Computed values

[PBE] ScCu2InO4 (P-3m1, No. 164), -1% biaxial strain in the (0001) plane: electron effective mass = 0.49 m_e
[RPBE] MgZr2N3Cl (P4/mmm) (remark: doubtful): density of states within about 0.2 eV of the Fermi energy = 0.120 states/eV per atom